crystal & space group & theory & result \\
\hline
Zn4Pt3Pd2 & P-3m1, trigonal & r2SCAN & plasma frequency 5.42 eV; rms band velocity at the Fermi level 8.06 ×10⁵ m/s; ρλ 14.0 ×10⁻¹⁶ Ω m²; lowest Drude plasma frequency 4.58 eV; max. plasma freq. 5.80 eV; ρλ product along the best axis 12.5 ×10⁻¹⁶ Ω m² \\
PdNbTi2 & P4/mmm, tetragonal & r2SCAN & plasma frequency 5.00 eV; rms band velocity at the Fermi level 4.09 ×10⁵ m/s; ρλ 8.86 ×10⁻¹⁶ Ω m²; lowest Drude plasma frequency 4.38 eV; max. plasma freq. 6.05 eV; ρλ product along the best axis 6.52 ×10⁻¹⁶ Ω m² \\
MnFe2Ir & P4/mmm & r2SCAN & plasma frequency 3.89 eV; rms band velocity at the Fermi level 3.94 ×10⁵ m/s; ρλ 14.0 ×10⁻¹⁶ Ω m²; lowest Drude plasma frequency 3.64 eV; max. plasma freq. 4.01 eV; ρλ product along the best axis 13.3 ×10⁻¹⁶ Ω m² \\
MgZrAu6 & C2/m & r2SCAN & plasma frequency 4.22 eV; rms band velocity at the Fermi level 6.19 ×10⁵ m/s; ρλ 18.2 ×10⁻¹⁶ Ω m²; lowest Drude plasma frequency 3.55 eV; max. plasma freq. 4.87 eV; ρλ product along the best axis 14.2 ×10⁻¹⁶ Ω m² \\
Zn6InGa8 & R-3 & r2SCAN & plasma frequency 6.59 eV; rms band velocity at the Fermi level 9.81 ×10⁵ m/s; ρλ 11.9 ×10⁻¹⁶ Ω m²; lowest Drude plasma frequency 5.20 eV; max. plasma freq. 7.19 eV; ρλ product along the best axis 10.3 ×10⁻¹⁶ Ω m² \\
GaFe3N & R-3m, rhombohedral & r2SCAN & plasma frequency 1.44 eV; rms band velocity at the Fermi level 2.38 ×10⁵ m/s; ρλ 60.9 ×10⁻¹⁶ Ω m²; lowest Drude plasma frequency 0.77 eV; max. plasma freq. 1.67 eV; ρλ product along the best axis 46.1 ×10⁻¹⁶ Ω m² \\
In2Mg2Ca2N & I4_1/amd, tetragonal & r2SCAN & plasma frequency 3.39 eV; rms band velocity at the Fermi level 6.86 ×10⁵ m/s; ρλ 32.3 ×10⁻¹⁶ Ω m²; lowest Drude plasma frequency 2.35 eV; max. plasma freq. 3.80 eV; ρλ product along the best axis 27.2 ×10⁻¹⁶ Ω m² \\
Zn3YCa & Cmcm, orthorhombic & r2SCAN & plasma frequency 4.01 eV; rms band velocity at the Fermi level 4.20 ×10⁵ m/s; ρλ 14.4 ×10⁻¹⁶ Ω m²; lowest Drude plasma frequency 1.97 eV; max. plasma freq. 5.14 eV; ρλ product along the best axis 10.1 ×10⁻¹⁶ Ω m² \\
PdCu2GeS4 & I-42m, tetragonal & r2SCAN & plasma frequency 2.25 eV; rms band velocity at the Fermi level 2.54 ×10⁵ m/s; ρλ 28.9 ×10⁻¹⁶ Ω m²; lowest Drude plasma frequency 1.86 eV; max. plasma freq. 2.42 eV; ρλ product along the best axis 25.8 ×10⁻¹⁶ Ω m² \\
NbTi2B6 & P6/mmm, hexagonal & r2SCAN & plasma frequency 6.23 eV; rms band velocity at the Fermi level 7.58 ×10⁵ m/s; ρλ 9.85 ×10⁻¹⁶ Ω m²; lowest Drude plasma frequency 6.21 eV; max. plasma freq. 6.27 eV; ρλ product along the best axis 9.65 ×10⁻¹⁶ Ω m² \\
Cs2Cd3ScF12 & R-3m & r2SCAN & plasma frequency 0.51 eV; rms band velocity at the Fermi level 1.35 ×10⁵ m/s; ρλ 272 ×10⁻¹⁶ Ω m²; lowest Drude plasma frequency 0.06 eV; max. plasma freq. 0.62 eV; ρλ product along the best axis 182 ×10⁻¹⁶ Ω m² \\
PdNiBa2O5 & Cmc2_1, orthorhombic & r2SCAN+U & plasma frequency 1.38 eV; rms band velocity at the Fermi level 2.73 ×10⁵ m/s; ρλ 73.0 ×10⁻¹⁶ Ω m²; lowest Drude plasma frequency 0.09 eV; max. plasma freq. 2.33 eV; ρλ product along the best axis 26.1 ×10⁻¹⁶ Ω m² \\
Sn2AgSb2 & C2/m, monoclinic & r2SCAN+rVV10 & plasma frequency 4.79 eV; rms band velocity at the Fermi level 8.64 ×10⁵ m/s; ρλ 19.6 ×10⁻¹⁶ Ω m²; lowest Drude plasma frequency 4.34 eV; max. plasma freq. 5.06 eV; ρλ product along the best axis 18.3 ×10⁻¹⁶ Ω m² \\
Rh7Yb4Ge6 & Im-3m, cubic & r2SCAN & plasma frequency 1.89 eV; rms band velocity at the Fermi level 1.22 ×10⁵ m/s; ρλ 27.4 ×10⁻¹⁶ Ω m²; spin polarisation of the current 31 % \\
Zr2HfMgN4 & P2/m, monoclinic & r2SCAN & plasma frequency 5.67 eV; rms band velocity at the Fermi level 7.98 ×10⁵ m/s; ρλ 12.8 ×10⁻¹⁶ Ω m²; lowest Drude plasma frequency 5.12 eV; max. plasma freq. 5.99 eV; ρλ product along the best axis 11.8 ×10⁻¹⁶ Ω m² \\
Pd2NiMn & P4/mmm, tetragonal & r2SCAN & plasma frequency 6.16 eV; rms band velocity at the Fermi level 5.73 ×10⁵ m/s; ρλ 8.92 ×10⁻¹⁶ Ω m²; lowest Drude plasma frequency 6.11 eV; max. plasma freq. 6.27 eV; ρλ product along the best axis 8.76 ×10⁻¹⁶ Ω m² \\
Sr2NiRhSn4 & Amm2 & r2SCAN & plasma frequency 4.27 eV; rms band velocity at the Fermi level 6.51 ×10⁵ m/s; ρλ 18.0 ×10⁻¹⁶ Ω m²; lowest Drude plasma frequency 3.58 eV; max. plasma freq. 4.75 eV; ρλ product along the best axis 14.3 ×10⁻¹⁶ Ω m² \\
Ga5Rh4Mn & P4/mmm, tetragonal & r2SCAN & plasma frequency 3.86 eV; rms band velocity at the Fermi level 5.12 ×10⁵ m/s; ρλ 19.6 ×10⁻¹⁶ Ω m²; lowest Drude plasma frequency 3.70 eV; max. plasma freq. 3.94 eV; ρλ product along the best axis 18.5 ×10⁻¹⁶ Ω m² \\
Hf4PN3 & P6_3/mmc, hexagonal & r2SCAN & plasma frequency 2.85 eV; rms band velocity at the Fermi level 4.87 ×10⁵ m/s; ρλ 31.6 ×10⁻¹⁶ Ω m²; lowest Drude plasma frequency 2.74 eV; max. plasma freq. 2.90 eV; ρλ product along the best axis 30.4 ×10⁻¹⁶ Ω m² \\
ZnCuMg & P-4m2, tetragonal & r2SCAN & plasma frequency 5.55 eV; rms band velocity at the Fermi level 8.42 ×10⁵ m/s; ρλ 14.5 ×10⁻¹⁶ Ω m²; lowest Drude plasma frequency 5.36 eV; max. plasma freq. 5.92 eV; ρλ product along the best axis 13.6 ×10⁻¹⁶ Ω m² \\
Al2Au2Th & P4/nmm, tetragonal & r2SCAN & plasma frequency 4.59 eV; rms band velocity at the Fermi level 6.74 ×10⁵ m/s; ρλ 16.3 ×10⁻¹⁶ Ω m²; lowest Drude plasma frequency 3.38 eV; max. plasma freq. 5.09 eV; ρλ product along the best axis 13.5 ×10⁻¹⁶ Ω m² \\
ZnNiY & Pnma, orthorhombic & r2SCAN & plasma frequency 3.84 eV; rms band velocity at the Fermi level 4.30 ×10⁵ m/s; ρλ 15.4 ×10⁻¹⁶ Ω m²; lowest Drude plasma frequency 2.48 eV; max. plasma freq. 4.77 eV; ρλ product along the best axis 9.78 ×10⁻¹⁶ Ω m² \\
ZnPt6Rh & P4/mmm, tetragonal & r2SCAN & plasma frequency 5.51 eV; rms band velocity at the Fermi level 4.14 ×10⁵ m/s; ρλ 7.82 ×10⁻¹⁶ Ω m²; lowest Drude plasma frequency 4.83 eV; max. plasma freq. 5.82 eV; ρλ product along the best axis 7.19 ×10⁻¹⁶ Ω m² \\
Y3RuGe3 & C2/m & r2SCAN & plasma frequency 2.32 eV; rms band velocity at the Fermi level 3.27 ×10⁵ m/s; ρλ 31.3 ×10⁻¹⁶ Ω m²; lowest Drude plasma frequency 2.13 eV; max. plasma freq. 2.67 eV; ρλ product along the best axis 24.8 ×10⁻¹⁶ Ω m² \\